Simulation summary

When Ca2MgNP in P4/mmm is calculated with DFT-LDA, the wavenumber of the lowest-lying optical phonon at the Brillouin zone centre (negative if imaginary) is 41.06 cm^-1.
We ran r2SCAN meta-GGA on Mg₂ScSn in P4/mmm and found that its wavenumber of the lowest-lying optical phonon at the Brillouin zone centre (negative if imaginary) is 142.8 cm^-1.
Measurements on unstrained MgSe (phase not stated) find a refractive index of 2.42 (at 589 nm). Measurements on unstrained MgSe (rock-salt, Fm-3m) find an electronic permittivity of 5.95. When wurtzite magnesium selenide in P6₃mc (under biaxial strain of +0.75% in the (112̄0) plane) is calculated with DFT (PBEsol), the wavenumber of the lowest-lying optical phonon at the Brillouin zone centre (negative if imaginary) is 53.75 cm^-1, the mean electronic dielectric constant ε_∞ is 4.754 and the static refractive index n(0) averaged over directions is 2.180.
When Li₃VSe₄ in P4̄3m is calculated with DFT (PBEsol), the wavenumber of the lowest-lying optical phonon at the Brillouin zone centre (negative if imaginary) is 38.98 cm^-1, the mean electronic dielectric constant ε_∞ is 3.709, the average lattice thermal conductivity at 300 K is 0.717 W/m-K, the isotopically pure lattice thermal conductivity κ_pure at 300 K, averaged over x, y and z is 0.719 W/m-K, the static refractive index n(0) averaged over directions is 1.926 and the refractive index difference n_e − n_o is 0.000.
When Cu2HgSiS4 in Pc is calculated with r2SCAN meta-GGA, the wavenumber of the lowest-lying optical phonon at the Brillouin zone centre (negative if imaginary) is 38.45 cm^-1.
We ran DFT (PBEsol) on CsZnAs in P6̄m2 and found that its wavenumber of the lowest-lying optical phonon at the Brillouin zone centre (negative if imaginary) is 61.04 cm^-1, its average lattice thermal conductivity at 300 K is 2.689 W/m-K, its κ_ph(300 K) perpendicular to the c axis is 3.244 W/m-K, its phonon thermal conductivity along the c-axis at 300 K is 1.578 W/m-K and its isotopically pure lattice thermal conductivity κ_pure at 300 K, averaged over x, y and z is 2.719 W/m-K.
When Zn3Ga2Se6 in R3 (+2% uniaxial strain along [0001], other dimensions held) is calculated with DFT (PBEsol), the wavenumber of the lowest-lying optical phonon at the Brillouin zone centre (negative if imaginary) is 53.10 cm^-1.
When Cs₂KAgF₆ in Fm3̄m is calculated with HSE06 hybrid DFT (remark: doubtful: a missing or small moment may come from starting with too little spin, or none), the wavenumber of the lowest-lying optical phonon at the Brillouin zone centre (negative if imaginary) is -2127 cm^-1.